Computed values

With rev-vdW-DF2//r2SCAN+rVV10, we obtain for the reaction [C6H5N]H* + MoO2Cl2 → [C6H5N]MoOCl2(OH)* at a full inhibitor layer of aniline (bound by aniline → C6H6N* + ½ H2; 3.3 per nm²) on pristine Ru(101̄0) (simulation cell cross-section 0.92 nm²) (remark: not checked against measurements; an unconfirmed saddle; its electronic state is in doubt; r2SCAN+rVV10's magnetism here may be an artefact) a transition-state energy (relative to the separated reactants) of 0.20 eV and an activation barrier (from the adsorbed state) of 1.20 eV.
Calculations on the reaction C4H9S* + H* → BuSH at a full inhibitor layer of butanethiol (bound by BuSH + NH2* → C4H9S* + NH3; 3.8 per nm²) on monoclinic HfO₂(001) (aminated, bridging NH₂: 3.8 nm⁻², bridging OH: 3.8 nm⁻²) (simulation cell cross-section 1.06 nm²) with transition-state theory on ωB97M-V//r2SCAN+rVV10 (remark: r2SCAN+rVV10 missed its lab check on layers' densities and losses; a lower path may exist; the slab has a lower form) yield a log10 of the net rate per site in s⁻¹, ignoring competing reactions (150 °C) of -2.7, a log10 of the net rate per site in s⁻¹, ignoring competing reactions (250 °C) of 1.4, a log10 of the net rate per site in s⁻¹, ignoring competing reactions (350 °C) of 4.0 and a log10 of the net rate per site in s⁻¹, ignoring competing reactions (450 °C) of 5.5.
Calculations on the reaction Mo(CO)6 → Mo(CO)5* + CO on TiN(111) surface with 1 ML of NH at the lattice positions of the next N layer (simulation cell cross-section 0.93 nm²) with r2SCAN+rVV10 (remark: this method missed its lab check on barriers; a lower path may exist) yield an activation barrier (from the adsorbed state) of 1.29 eV and a transition-state energy (relative to the separated reactants) of 0.83 eV.
With r2SCAN+rVV10, we obtain for the reaction [C4H9S]* + HfCl4 → Cl* + [C4H9S]HfCl3 at a full inhibitor layer of butanethiol (bound by BuSH + OH* → C4H9S* + H2O; 3.8 per nm²), less one molecule per cell, on disordered RuO2 layer on Ru(0001), with 3.8 OH per nm² (a model of ruthenium's native oxide) (1.57 nm² cell) (remark: not checked against measurements; from a constrained structure, not a true saddle; its electronic state is in doubt; one patch of a glass that a learned potential made; the reference layer relaxed to a lower form) a transition-state energy (relative to the separated reactants) of -1.01 eV and an activation barrier (from the adsorbed state) of 0.75 eV.
Calculations on the reaction MoO2Cl2 → MoO2Cl* + Cl* at a full inhibitor layer of aniline (bound by aniline → C6H6N* + ½ H2; 3.9 per nm²) on pristine cubic TaN(100), distorted (simulation cell cross-section 1.54 nm²) with r2SCAN+rVV10 (remark: not checked against measurements; a surface atom is drawn up, over an unknown barrier; from a constrained structure, not a true saddle; its electronic state is in doubt; the ideal slab's distortion is peculiar to this cell; the top may be a constrained point on the way into the layer) yield a transition-state energy (relative to the separated reactants) of -0.76 eV and a shift of the transition-state energy by the inhibitor (inhibited less uninhibited surface, each at its best site) of 5.16 eV.
With r2SCAN+rVV10, we obtain for tricarbonyl(trimethylenemethane)ruthenium adsorbed on a full inhibitor layer of acetic acid (bound by AcOH → C2H3O2* + ½ H2; 7.2 per nm²), less one molecule per cell, on pristine Pt(111) (simulation cell cross-section 1.67 nm²) (remark: not checked against measurements) a molecular adsorption energy (negative if bound) of -0.57 eV.
With r2SCAN+rVV10, we obtain for the reaction TaCl5 → TaCl4* + Cl* at a full inhibitor layer of butanethiol (bound by BuSH → C4H9S* + ½ H2; 6.1 per nm²), less one molecule per cell, on pristine W(110) (simulation cell cross-section 1.48 nm²) (remark: not checked against measurements; the inhibitors move aside, over an unknown barrier; the reference layer relaxed to a lower form; the top may be a constrained point on the way into the layer) a transition-state energy (relative to the separated reactants) of 0.71 eV and a shift of the transition-state energy by the inhibitor (inhibited less uninhibited surface, each at its best site) of 5.21 eV.
Calculations on the reaction Ru(PhEt)(Et-chd) → Ru(PhEt)* + Et-chd (Ru(PhEt)(Et-chd) = (1-ethyl-1,4-cyclohexadiene)(ethylbenzene)ruthenium) on a-SiO₂ (4.1 Si-CH₃/nm²) (supercell area 1.45 nm², p_gas = 10 Pa) with transition-state theory on rev-vdW-DF2//r2SCAN+rVV10 (remark: this method missed its lab check on sticking probabilities; a lower path may exist; an upper limit; from a constrained structure, not a true saddle; may include the release of crowding strain; one patch of a glass that a learned potential made; the slab may have a lower form; with estimated vibrations) yield a Arrhenius activation energy of the reaction from the adsorbed state (250 °C) of 2.97 eV, a log10 of the rate constant of the reaction from the adsorbed state in s⁻¹ (250 °C) of -18.1 and a log10 of the reaction probability per collision (250 °C) of -31.1.